crystal	space group	case	method	result
CaYPTe	R3m	-	DFT-r2SCAN	frequency of the lowest Γ-point optical mode (negative values denote imaginary frequencies) 110.4 cm⁻¹
Nb3Ru5Ni4	Pmmm	-	MS-B86bl	DOS near EF (about ±0.4 eV) 0.756 states/eV per atom
Ta5Ru	Cmmm	+3% shear strain between [010] and [100]	rVV10	DOS near EF (about ±0.2 eV) 0.806 states/eV per atom; strain-induced change in total energy 3.597 meV/atom; shear stress component 2.280 GPa
WTiMo2S8	Imm2	+1.6% uniaxial strain along [001]	r2SCAN+D3(BJ)	lattice parameter along the a axis 3.182 Å; unit-cell edge length b 24.32 Å; c-axis length 5.669 Å; mass density 5.149 g cm⁻³; average nearest-neighbour interatomic distance 2.401 Å; smallest first-neighbour distance of molybdenum 2.405 Å